Simulation summary

According to detailed balance with unit sticking on RPBE//rev-vdW-DF2, SiF2/RhSi(011) (MnP-type, Si-terminated, axes b < a < c) (remark: the same calculation in rev-vdW-DF2 missed its lab check on binding energies) has a desorption rate constant at 200 °C, log10(k/s⁻¹) of -2.7, a desorption rate constant at 300 °C, log10(k/s⁻¹) of 0.7 and a desorption rate constant at 400 °C, log10(k/s⁻¹) of 3.0. According to r2SCAN+rVV10, layered hexagonal (held flat) AlN with In on 33.3% of the cation sites (clamped to the wurtzite phase's (0001) plane at -2% biaxial strain, one quasi-random Al32In16N48 cell) has an ECN(Al) of 3.4, an average bond distance of Al to its bonded neighbors of 1.806 Å, an ECN(In) of 3.3, an average bond distance of In to its bonded neighbors of 2.032 Å, an ECN(N) of 3.0 and an average bond distance of N to its bonded neighbors of 1.847 Å. According to PBE0-D3(BJ) on r2SCAN+rVV10 geometries, one HF molecule in hydrogenated amorphous silicon carbonitride (SiCN:H) with 39% H (modelled as Si36N22C28H54) (at one cell's lowest site, centred 1.76 Å from the nearest atom of the undisturbed glass, closest contact H to N 1.41 Å) (remark: not checked against measurements; the glass is a bond-switching model; for the intact gas, which may also react with the glass) has an E(host + dissolved gas) − E(host) − E(free gas) of -0.67 eV. According to a collision-limit estimate on r2SCAN-D4//PBE0-D3(BJ), the gas-phase reaction TaCl4(OAc) → TaCl4 + OAc (remark: not checked against measurements) has an upper-bound log10 k(p→∞) at 200 °C, with k in s⁻¹ of -23.2, an upper-bound log10 k(p→∞) at 300 °C, with k in s⁻¹ of -15.7 and an upper-bound log10 k(p→∞) at 400 °C, with k in s⁻¹ of -10.4. According to r2SCAN-D4//ωB97X-D3(BJ), the dissociative (e,2e) ionization of gas-phase Ru(OH) to OH⁺ and neutral Ru (remark: not checked against measurements; an atom's spin-orbit lowering may be too small) has a thermodynamic threshold energy at 0 K of 16.34 eV. According to HSE06+D3(BJ), an O dangling bond (backed by two Al) near the interface of amorphous Al2O3 on monolayer MoS2 (in the amorphous Al2O3, 2.0 Å away from interface 2) (remark: one site in one model; this method missed its lab check) has a trap energy above the valence band of 1L MoS2, 0/-1 transition of 0.56 eV. According to r2SCAN+rVV10, a surface Si atom (bonded to 4 Ni and Si, and to F of the adsorbate; 0.1 Å above the adsorbate-free surface's top heavy atom) beside reacted CH2F2 (split into CH2F (on Si) and F (on Si)) on bare NiSi(010), in the setting Pnma, whose b is the shortest axis (coverage 0.89 per nm²) (remark: the thin slab distorts; the surface is metastable, as it has a lower form; other products may be lower) has a min. Si-Ni bond distance of 2.25 Å, a Si-Ni bond length (max) of 2.44 Å, a r(Si-Si) of 2.48 Å and a surface–adsorbate Si–F bond length of 1.61 Å. According to harmonic transition-state theory on r2SCAN+rVV10//rev-vdW-DF2, the elementary step NH3* + I* → NH2* + HI* on Co/Si-terminated CoSi(100) (remark: the same calculation in rev-vdW-DF2 missed its lab check on barriers; the slab's lower magnetic state isn't used) has a log10 of the forward reaction rate per site in s⁻¹ at unit coverages and 200 °C of -1.0, a log10 of the forward reaction rate per site in s⁻¹ at unit coverages and 300 °C of 1.3 and a log10 of the forward reaction rate per site in s⁻¹ at unit coverages and 400 °C of 3.0. According to ωB97M-V//ωB97X-D3(BJ), the gas-phase dissociation Sb(OEt)⁻ → Sb + OEt⁻ (remark: not checked against measurements) has a fragmentation energy at 0 K of 2.09 eV. At the rev-vdW-DF2 level, AlH2Cp adsorbed on Al-terminated γ-TiAl(110) (remark: this method missed its lab check on binding energies; a bond is so stretched that an adsorbate may be little more than its pieces; some starts fell apart, so it may be short-lived) shows a harmonic Gibbs free energy of adsorption at 10 Pa and 200 °C of -0.89 eV, a harmonic Gibbs free energy of adsorption at 10 Pa and 300 °C of -0.62 eV and a harmonic Gibbs free energy of adsorption at 10 Pa and 400 °C of -0.34 eV. At the r2SCAN + T-matrix and Boltzmann transport level, cobalt substituting for aluminum (Co_Al) in corundum (aluminum oxide) (charge state -1, 3 unpaired electrons, free-carrier scattering neglected, directionally averaged) (remark: this method missed its lab check on dopants that give free carriers; the defect's scattering is probably a little low; leaves out scattering by the defect's spin or reorientation) shows a concentration of defects at which the phonon thermal conductivity at 300 K falls by 10% of 4.7e+19 cm^-3. At the r2SCAN+rVV10 on rescaled r2SCAN geometries level, H bound to the Zr vacancy in orthorhombic zirconium disilicide (Cmcm) (H with 1 Si and 1 Zr neighbors, including Zr vacancy formation, chemical potentials from gaseous H2 for H and the pure element for Zr) (remark: not checked against measurements) shows a solution energy without ZPE correction of 4.21 eV. At the optB88-vdW//rev-vdW-DF2 level, C–N bond cleavage in chemisorbed CN, leaving C and N adatoms on Ir(111) (remark: the same calculation in rev-vdW-DF2 missed its lab check) shows an activation energy from the adsorbed reactant of 1.66 eV. According to PBEsol on r2SCAN geometries, zinc substituting for nitrogen (Zn_N) in cubic titanium mononitride (Fm-3m) (remark: not checked against measurements) has a solution energy of Zn relative to bulk Zn and N2 of 7.06 eV. According to PBE0-D3(BJ), the gas-phase reaction TaO(NMe2)3 → Ta(O)H(NMe2)2 + MeN=CH2 has an absolute wavenumber of the transition state's imaginary normal mode of 180 cm-1, a r‡(C···H), breaking of 2.023 Å, a r‡(Ta···N), breaking of 2.352 Å and a dTS(Ta-H), forming bond of 1.878 Å. According to HSE06 (partly with r2SCAN force constants) + T-matrix and Boltzmann transport, chromium substituting for indium (Cr_In) in rhombohedral indium gallium zinc oxide (R3m) (ordered structural model, uncharged defects at 1 × 10²⁶ m⁻³, 3 unpaired electrons per defect, orientation-averaged) (remark: the same calculation in r2SCAN missed its lab check; leaves out scattering by the defect's spin or reorientation; the real, disordered material conducts heat much less well) has a lattice contribution to thermal conductivity at 300 K including boundary scattering with Lb = 20 nm of 5.55 W m-1 K-1, a lattice contribution to thermal conductivity at 300 K including boundary scattering with Lb = 100 nm of 9.95 W m-1 K-1 and a lattice contribution to thermal conductivity at 300 K including boundary scattering with Lb = 1000 nm of 17.0 W m-1 K-1. At the DD-r2SCAN level, vanadium (V, which isn't a vacancy) on Hf's site in monoclinic HfO2 (P21/c) (net spin 1 μB at charge 0 and 2 μB at charge -1) (remark: the host also self-traps holes; such barriers missed their lab check, and real ones can be far lower) shows a nonradiative hole capture barrier in the Marcus approximation, charge state -1 before capture of 0.46 eV. At the RPBE//rev-vdW-DF2 level, the reaction Al(CH3CH(CH2)CH3)3Cl* → Al(CH3CH(CH2)CH3)2Cl* + CH3CH(CH2)CH3* on Al-terminated RuAl(100) (remark: only an estimate, as no saddle converged) shows an activation energy from the adsorbed reactant of 0.59 eV. According to r2SCAN on r2SCAN+rVV10 geometries, an O atom (bonded to H and C, and to Si of the surface) of intact adsorbed iPrOH on bare CoSi2(111), ending in a Si-Co-Si trilayer (coverage 0.91 per nm²) has an initial-state Bader charge of O (no core hole) of -1.32 e, a Bader charge on core-ionised O, counting the hole's positive charge of -0.90 e and a Bader electrons gained by the adsorbate upon core-hole creation (overestimates the charge transfer) of 0.38. At the DD-PBE0 on HSE06 geometries level, a manganese interstitial defect (Mn_i) in silicon (charge 0, spin 3/2, about C3v symmetry, nucleus: Si with 4 Si at 2.35 to 2.36 Å, 5.94 Å from the atom with the most spin, mean of 3 alike) shows a local spin population from Voronoi analysis of 0.001 electrons. According to RPBE, transgranular (lattice) diffusion of Ni in fcc Cu (remark: the same calculation in r2SCAN missed its lab check) has a migration energy of the substitutional nickel–copper vacancy complex of 0.99 eV. At the HSE06 + Boltzmann transport with a constant mean free path level, Tl (Im-3m) (r2SCAN structure) (remark: the same calculation in r2SCAN missed its lab check; the lattice has imaginary phonons at 295 K in one or more functionals) shows a Hall carrier density at 295 K from the absolute value of the average Hall coefficient of 11.0 ×10²² cm⁻³ and a μH(295 K) per nm of mean free path of 0.598 cm²/(V s). According to transition-state theory on HSE06-D3(BJ)//r2SCAN+rVV10, the reaction N-SiH(NMe2)2* + NH3 → N-SiH(NH2)(NMe2)* + HNMe2 (co-reactant's ligand exchange; following N-H* + SiH(NMe2)3 → N-SiH(NMe2)2* + HNMe2; the grafted Si is bonded to one NH of the surface) on β-Si3N4 (0001) surface with NH2 and NH densities of 6.0 and 6.0 nm⁻², respectively (1.50 nm² simulation cell) (remark: r2SCAN+rVV10 missed its lab check on barriers) has a log10 of the reaction rate per free site in s⁻¹ from the gas at 1 Torr and 100 °C of -16.0, a log10 of the reaction rate per free site in s⁻¹ from the gas at 1 Torr and 200 °C of -12.3, a log10 of the reaction rate per free site in s⁻¹ from the gas at 1 Torr and 300 °C of -9.9, a log10 of the reaction rate per free site in s⁻¹ from the gas at 1 Torr and 400 °C of -8.2, a log10 k (s⁻¹) for barrier crossing from the adsorbed state, 100 °C of -10.1 and a log10 k (s⁻¹) for barrier crossing from the adsorbed state, 200 °C of -5.6. At the scalar-relativistic CCSD(T) level, a neutral H atom interacting with a neutral P atom in vacuum (lowest state found, E(AB) − E(A) − E(B)) (remark: not checked against measurements) shows an interaction energy at a separation of 1.2 Å of -2.364 eV. At the scalar-relativistic LDA level, a neutral Rb atom interacting with a neutral Pb atom in vacuum (collision: head-on, energy: CM frame, electronic state: lowest found) (remark: not checked against measurements) shows a minimum interatomic separation R_min in a collision at 300 eV of 0.980 Å, a minimum interatomic separation R_min in a collision at 1000 eV of 0.727 Å and a minimum interatomic separation R_min in a collision at 3000 eV of 0.527 Å. At the r2SCAN + Boltzmann transport with a constant relaxation time level, tetragonal Hf2Ni2Sn (P4/mbm) (relaxed using the r2SCAN functional) (remark: this method missed its lab check on Hall coefficients for a constant mean free path; so anisotropic that a polycrystal's value can lie far from the mean) shows an ordinary Hall effect (OHE) coefficient in a weak a-axis magnetic field at 295 K (negative for electrons) of 1.28 ×10⁻¹⁰ m³/C, a 295 K low-field ordinary Hall coefficient (B along c, electrons negative, holes positive) of 3.92 ×10⁻¹⁰ m³/C and an orientationally averaged weak-field ordinary Hall coefficient at 295 K of 2.16 ×10⁻¹⁰ m³/C. According to RPBE, a two-Si-backed N dangling-bond trap near Si3N4 on polar-face GaN (2.7 Å into the amorphous Si3N4 from interface 1, the Ga face, (0001), of GaN against Si3N4, total charge 0, reaction: N-H + H′2 → N-H′ + HH′) (remark: one path at one site in one model; the bonds that change differ from those named; more than one step, with one saddle converged; not checked against measurements) has a saddle-point energy measured from the neutral passivated site and a gas-phase H2 molecule at infinite separation of 2.45 eV. At the rev-vdW-DF2 level, surface-bound Ni(CO)4 on silicon-terminated NiSi2(111) shows a ΔZPE of adsorption of 0.02 eV, a net Bader charge of the adsorbate of -0.06 e, a ΔWF on adsorption, 1.15 nm² per adsorbate of -0.11 eV and a highest unscaled harmonic adsorbate frequency ω_max of 2095 cm-1. At the LDA level, polar orthorhombic Hf0.5Zr0.5O2 (space group Pca2_1) with 6.25% of the cations replaced by Lu and 6.25% by Ta (unstressed, a single quasi-random Hf14Zr14Lu2Ta2O64 supercell, uniform P reversal in which polar and spacer layers trade places) (remark: not checked against measurements; the band's highest image may be no saddle; another path to the same state is lower) shows an activation barrier for ferroelectric switching of 136.1 meV per formula unit. According to PBEsol, Co (P63/mmc) (under a constant hydrostatic pressure of 4 GPa, in tension along [2-1-10], other stresses relaxed, stress and strain counted from the hydrostatic state) has a strain perpendicular to both the pulling direction and [0001] at 1% axial extension of -0.4 %, a strain perpendicular to both the pulling direction and [0001] at 2.5% axial extension of -1.1 %, a strain perpendicular to both the pulling direction and [0001] at 5% axial extension of -2.2 %, a strain perpendicular to both the pulling direction and [0001] at 6.2% axial extension of -2.7 %, a strain perpendicular to both the pulling direction and [0001] at 7.5% axial extension of -3.3 % and a strain perpendicular to both the pulling direction and [0001] at 8.4% axial extension of -3.8 %. At the rev-vdW-DF2 level, the elementary step HCOOH* + * → CHOH* + O* on Mo(111) (remark: this method missed its lab check) shows an activation energy from the adsorbed reactant of 0.69 eV and a saddle-point energy with respect to the gaseous reactant of -1.03 eV. At the LC-ωPBE-D3(BJ)/SMD//B3LYP-D4 level, the HF-assisted hydrolysis of the Si–Br bond in SiH3-Br in aqueous solution (3 extra explicit H2O, [etchant] = 1 M, associative pathway) (remark: this method missed its lab check) shows a G(reactant complex) − G(separated reactants) at 25 °C of 30.4 kJ mol⁻¹, a ΔGIM relative to the sum of the isolated reactants (adduct intermediate, T = 25 °C) of 15.8 kJ mol⁻¹, a ΔG(TS2, Si–Br cleavage + 2 H transfers) vs. separated reactants at 25 °C of 17.9 kJ mol⁻¹ and a ΔG of the product complex vs. separated reactants (25 °C) of -5.1 kJ mol⁻¹.